First-principles data

compound  case  method  remark  result
a free-standing (010) film of 6 cation layers cut from polar orthorhombic (Pca21) HfO2  polar axis c, 2×1 cell, bare, doped with 2 N for O and 1 O vacancy per 53 Å² cell, dopants in the second cation layer at the face with the higher vacuum level before doping  LDA on r2SCAN+rVV10 geometries  not checked against measurements  solution energy (taking up NH3 and giving off H2O) 2.682 eV per N; change on doping in the vacuum-level step (face with the higher vacuum level before doping minus face with the lower vacuum level before doping) -0.30 eV
unsupported (101) thin film of I41/amd anatase TiO₂ with a thickness of 6 metal-atom layers  2×1 in-plane supercell, bare slab, 2 N replacing O plus 1 O vacancy in a 39 Å² cell, dopants one cation layer below the surface  r2SCAN on r2SCAN+rVV10 geometries  not checked against measurements  solution energy (taking up NH3 and giving off H2O) 2.640 eV per N; change on doping in the vacuum-level step (face near the dopants minus far face) -0.07 eV
polar o-phase (Pca21) ZrO₂ (010) film with 6 layers of metal ions and vacuum on both sides  polar axis c, 2×1 cell, bare, doped with 2 N for O and 1 O vacancy per 54 Å² cell, dopants in the outermost cation layer  one-shot HSE06 on r2SCAN+rVV10 orbitals and geometries  not checked against measurements  solution energy (taking up NH3 and giving off H2O) 2.400 eV per N
m-Hf₀.₅Zr₀.₅O₂ (-111) slab in vacuum (P21/c, 6 cation layers)  Hf and Zr in alternate planes, with 2 H2O taken up on each face, doped with 2 N for O and 1 O vacancy per 44 Å² cell, dopants in the outermost cation layer at the face with the higher vacuum level before doping  PBEsol on r2SCAN+rVV10 geometries  not checked against measurements  solution energy (taking up NH3 and giving off H2O) 1.117 eV per N
free-standing wurtzite (P6_3mc) ZnO(0001) slab with 7 cation layers  2×2 cell, with 2 × (OH⁻ added on the positive face and H⁺ added on the negative face), doped with 2 N for O and 1 O vacancy per 36 Å² cell, dopants in the outermost cation layer at the polarization's negative face  r2SCAN on r2SCAN+rVV10 geometries  not checked against measurements  solution energy (taking up NH3 and giving off H2O) 1.787 eV per N
unsupported 6-cation-layer slab model of the rutile (P42/mnm) SnO₂ (110) surface  2×1 cell, bare, doped with 2 N for O and 1 O vacancy per 43 Å² cell, dopants in the middle layers  LDA on r2SCAN+rVV10 geometries  not checked against measurements  solution energy (taking up NH3 and giving off H2O) 2.853 eV per N; magnitude of the change on doping in the vacuum-level step 0.02 eV